| compound | symmetry | functional | conduction-band effective mass [m_e] |
|---|---|---|---|
| RuTe2O6 | No. 14 | r²SCAN | 15.00 |
| HfCrCuS4 | No. 74 | r²SCAN | 0.36 |
| BaU2Te5 | I4/mcm | r2SCAN+rVV10 | 4.60 |
| Pb2As3O6Br | No. 11 | r²SCAN | 1.00 |
| AuAgBaTe2 | No. 67 | r2SCAN+rVV10 | 0.29 |
| C15H10O3 | No. 9 | r2SCAN+rVV10 | 7.50 |
| Bi3Te2Cl10 | No. 2 | r2SCAN+rVV10 | 27.00 |
| InHfNbO6 | P-31c | r²SCAN | 0.98 |
| Rb3InSi5O14H2 | No. 9 | r²SCAN | 0.48 |
| CuNaKP | No. 11 | r²SCAN | 0.29 |
| ZrLiCsSe3 | No. 11 | r2SCAN+rVV10 | 0.96 |
| ThPa2O7 | R-3m | r²SCAN | 7.40 |
| MnN2H4F2 | No. 12 | r2SCAN+rVV10 | 2.80 |
| InZn2LiS4 | No. 121 | r²SCAN | 0.27 |
| Mn5NiO12 | No. 12 | r2SCAN+U+rVV10 | 3.10 |
| sinhalite (AlMgBO4) | - | r²SCAN | 0.47 |
| Tl3AgNp2S6 | C2/m | r2SCAN+rVV10 | 19.00 |
| C8H10O4 | No. 2 | r2SCAN+rVV10 | 2.00 |
| MnSrO2Br | No. 63 | r2SCAN+U | 2.60 |
| OsMgO4 | No. 65 | r²SCAN | 4.90 |
| Eu4OCl6 | P63mc | r2SCAN+rVV10 | 0.46 |
| MgCa3Te4 | No. 123 | r2SCAN+rVV10 | 0.41 |
| NiKPO4 | No. 33 | r2SCAN+U | 36.00 |
| NpRb2Si3O9 | No. 176 | r²SCAN | 32.00 |
| ThRb2S3 | No. 12 | r2SCAN+rVV10 | 0.99 |
| PbRb2P2O7 | No. 15 | r²SCAN | 1.20 |
| C11H10N2O2S2 | P-1 | r2SCAN+rVV10 | 4.10 |
| In2BiSbO8 | No. 65 | r²SCAN | 0.18 |
| Ag4Ba4Si2Te9 | No. 55 | r2SCAN+rVV10 | 0.39 |
| PaPbTl2Br8 | No. 10 | r2SCAN+rVV10 | 16.00 |
| RhNiRbS3 | No. 11 | r²SCAN | 10.00 |
| ordered Na0.5Li0.5NO3 | No. 15 | r²SCAN | 2.30 |